- TiWC2 (No. 25): LAK DOS within ~0.2 eV of EF 0.665 states/eV per atom, mean magnitude of the group velocity on the Fermi surface 2.849 10⁵ m/s
- NaLiS2 (P63/mmc), +1.6% uniaxial strain along [1-100], other dimensions held: PBE0@PBE calculated bandgap 2.72 eV
- γ-Si3N4, under biaxial strain of +0.8% in the (110) plane: DFT-PBEsol (remark: doubtful) directionally averaged hole effective mass (harmonic mean) 0.764 mₑ
- InGa4YN6 (P3m1): DFT-PBEsol conduction-band effective mass 0.14 mₑ
- Fe7Ni (C2/m): PET-OMat-S (machine-learned potential) (remark: without LO-TO splitting) highest phonon wavenumber at q = 0 (without LO–TO splitting) 304 1/cm
- CuAlC2O6 (No. 148), ε_biax = +1.5% in the (0001) plane, all other strains zero: DFT-PBEsol lowest Γ-point phonon frequency excluding acoustic modes (imaginary reported as negative) 76.32 1/cm
- Sc2InN3 (No. 164): GW (G₀W₀@PBE) calculated bandgap 2.02 eV
- Ba2MgCl4I2 (I4/mmm), at 1 GPa: HSE06@PBE calculated smallest valence-to-conduction band gap at the same k-point 4.683 eV
- BaAl2HfO6 (No. 44): DFT (LDA) conduction-band effective mass 1.35 mₑ
- Mn2SbPb (P-6m2): PET-OMat-S (machine-learned potential) lowest Γ-point phonon frequency excluding acoustic modes (imaginary reported as negative) 93.99 1/cm
- ordered Ge0.5Si2.5N4 (No. 82), under biaxial strain of +2% in the (110) plane: PET-OMAD-S+D3(BJ) (machine-learned potential) elastic strain energy 12.35 meV per atom, ⟨σ∥⟩ (tension positive) 9.813 GPa
- Ag3SBr (No. 146): DFT (LDA) cell volume per atom 20.5 Å3/atom